Computed values

formula  space group  theory  result
Tm4Rh7Ge6  Im-3m  r2SCAN  distance between the nearest rhodium and germanium atoms 2.55 angstrom; distance between the nearest thulium and rhodium atoms 2.93 angstrom
monoclinic NpSrNa2Br8  P2/m  r2SCAN+rVV10  distance between the nearest neptunium and bromine atoms 2.76 angstrom; distance between the nearest sodium and bromine atoms 2.83 angstrom; distance between the nearest strontium and bromine atoms 2.91 angstrom
monoclinic GdOHS  P2_1/m  r2SCAN  distance between the nearest oxygen and hydrogen atoms 0.97 angstrom; distance between the nearest gadolinium and oxygen atoms 2.37 angstrom; distance between the nearest gadolinium and sulfur atoms 2.77 angstrom
hexagonal Ti2At3Cl3  P-62m  r2SCAN+rVV10  distance between the nearest titanium and chlorine atoms 2.42 angstrom; distance between the nearest titanium and astatine atoms 2.88 angstrom
hexagonal Pd6Si2B  P-62m  r2SCAN  distance between the nearest palladium and boron atoms 2.26 angstrom; distance between the nearest palladium and silicon atoms 2.54 angstrom
InAlIrO6  P-31c  r2SCAN  distance between the nearest aluminum and oxygen atoms 1.89 angstrom; distance between the nearest iridium and oxygen atoms 1.92 angstrom; distance between the nearest indium and oxygen atoms 2.18 angstrom
monoclinic TcCdAc2O6  C2/m  r2SCAN  distance between the nearest technetium and oxygen atoms 2.02 angstrom; distance between the nearest cadmium and oxygen atoms 2.25 angstrom; distance between the nearest actinium and oxygen atoms 2.48 angstrom
AmBrF  P4/nmm  r2SCAN  distance between the nearest americium and fluorine atoms 2.55 angstrom; distance between the nearest americium and bromine atoms 3.19 angstrom
monoclinic InNi4Y4  C2/m  r2SCAN  shortest Ni–Ni distance 2.37 angstrom; distance between the nearest nickel and indium atoms 2.68 angstrom; distance between the nearest yttrium and nickel atoms 2.88 angstrom
orthorhombic GaZnCuTa  Pmmm  r2SCAN  distance between the nearest copper and zinc atoms 2.69 angstrom; distance between the nearest tantalum and gallium atoms 2.69 angstrom
Cu5Ge2  R3m  r2SCAN  shortest Cu–Cu distance 2.41 angstrom; distance between the nearest copper and germanium atoms 2.42 angstrom
CaLaPdGa  F-43m  r2SCAN  distance between the nearest calcium and gallium atoms 3.17 angstrom; distance between the nearest calcium and palladium atoms 3.17 angstrom; distance between the nearest lanthanum and palladium atoms 3.17 angstrom
orthorhombic Au8Ag3Sr3  Immm  r2SCAN  shortest Au–Au distance 2.72 angstrom; distance between the nearest silver and gold atoms 2.75 angstrom; distance between the nearest strontium and gold atoms 3.24 angstrom
Ca2GaN  Cmcm  r2SCAN  distance between the nearest calcium and nitrogen atoms 2.37 angstrom; shortest Ga–Ga distance 2.67 angstrom
tetragonal Al2Ir2NiVTi2  P-4m2  r2SCAN  distance between the nearest iridium and aluminum atoms 2.60 angstrom; distance between the nearest nickel and aluminum atoms 2.60 angstrom; distance between the nearest titanium and iridium atoms 2.62 angstrom; distance between the nearest titanium and nickel atoms 2.62 angstrom; distance between the nearest titanium and vanadium atoms 2.64 angstrom
monoclinic TaSn2Se6  C2/m  r2SCAN+rVV10  distance between the nearest tantalum and selenium atoms 2.58 angstrom; distance between the nearest tin and selenium atoms 2.68 angstrom